DFT results

orthorhombic HfTiNi2W2 intermetallic in Imm2 by SCAN (remark: doubtful: it includes the strain energy of another functional's geometry) → mixing enthalpy with respect to F-43m HfTiNi4 and F-43m HfTiW4 162.2 meV per atom
rhombohedral HfTiNi3W intermetallic in R3m by WC (remark: doubtful: it includes the strain energy of another functional's geometry) → mixing enthalpy with respect to F-43m HfTiNi4 and F-43m HfTiW4 103.3 meV per atom